the gas-phase reaction GaMe2(OiPr) + HF → GaMeF(OiPr) + CH4 was studied in ωB97M-V//PBE0-D3(BJ), where its reaction enthalpy at 298 K equals -106.0 kJ/mol, its Gibbs energy of reaction at 298 K and 1 bar equals -101 kJ/mol, its Gibbs energy of reaction at 500 K and 1 bar equals -98 kJ/mol and its Gibbs energy of reaction at 700 K and 1 bar equals -94 kJ/mol. the gas-phase reaction Al(C2H5)3 → Al(C2H5) + CH3CH2CH2CH3 was studied in optB88-vdW//PBE0-D3(BJ) (remark: not checked against measurements), where its reaction enthalpy at 298 K equals 113.4 kJ/mol. the gas-phase reaction CH3CH(CH3)NCHCHNH → CH3CHCH2 + NHCHCHNH was studied in ωB97M(2)//PBE0-D3(BJ) (remark: not checked against measurements), where its reaction enthalpy at 298 K equals 97.4 kJ/mol. Within PBE0-D3(BJ), the gas-phase reaction HfI4 + NH3 → HfI3(NH2) + HI (remark: not checked against measurements) is found to have a reaction enthalpy at 298 K of 63.6 kJ/mol and a reaction entropy at 298 K and 1 bar of 48 J/(mol K).